First-principles data

Compound & Symmetry & Theory & Result \\
\hline
CsNaB2H8 & R-3m & r2SCAN & V_zz at the Cs nucleus -5.39 ×10²¹ V/m²; η of the EFG at Cs 0.00; magnitude of the Cs quadrupole coupling constant 0.447 MHz; frequency of the uppermost Cs NQR line 0.096 MHz; V_zz at the Na nucleus 0.054 ×10²¹ V/m²; η of the EFG at Na 0.00 \\
CuIr2Gd2 & Immm & r2SCAN & V_zz at the Gd nucleus -13.2 ×10²¹ V/m²; η of the EFG at Gd 0.89; magnitude of the Gd quadrupole coupling constant 404 MHz; frequency of the uppermost Gd NQR line 227 MHz; V_zz at the Cu nucleus 6.45 ×10²¹ V/m²; η of the EFG at Cu 0.20 \\
C14H19CrNO2S2 & P-1 & r2SCAN+rVV10 & V_zz at the N nucleus -7.65 ×10²¹ V/m²; η of the EFG at N 0.07; magnitude of the N quadrupole coupling constant 3.78 MHz; frequency of the uppermost N NQR line 2.90 MHz; V_zz at the Cr nucleus 4.24 ×10²¹ V/m²; η of the EFG at Cr 0.48 \\
tetragonal YNbO4 & I41/a & r2SCAN & V_zz at the O nucleus 1.56 ×10²¹ V/m²; η of the EFG at O 0.17; magnitude of the O quadrupole coupling constant 0.967 MHz; frequency of the uppermost O NQR line 0.289 MHz \\
AlAgKF6 & C2 & r2SCAN & V_zz at the K nucleus -1.18 ×10²¹ V/m²; η of the EFG at K 0.41; magnitude of the K quadrupole coupling constant 1.71 MHz; frequency of the uppermost K NQR line 0.880 MHz; V_zz at the Ag nucleus -23.6 ×10²¹ V/m²; η of the EFG at Ag 0.35 \\
Ga2PdMgSc4 & R-3m & r2SCAN & V_zz at the Mg nucleus -0.51 ×10²¹ V/m²; η of the EFG at Mg 0.00; magnitude of the Mg quadrupole coupling constant 2.45 MHz; frequency of the uppermost Mg NQR line 0.736 MHz; V_zz at the Pd nucleus 5.52 ×10²¹ V/m²; η of the EFG at Pd 0.00 \\
TiHf2C3 & Pnma & r2SCAN & V_zz at the Ti nucleus 1.15 ×10²¹ V/m²; η of the EFG at Ti 0.40; magnitude of the Ti quadrupole coupling constant 6.89 MHz; frequency of the uppermost Ti NQR line 1.45 MHz \\
Ra2PoO & P4/nmm & r2SCAN+rVV10 & V_zz at the Po nucleus -4.06 ×10²¹ V/m²; η of the EFG at Po 0.00; V_zz at the O nucleus -1.40 ×10²¹ V/m²; η of the EFG at O 0.00; magnitude of the O quadrupole coupling constant 0.870 MHz; frequency of the uppermost O NQR line 0.261 MHz \\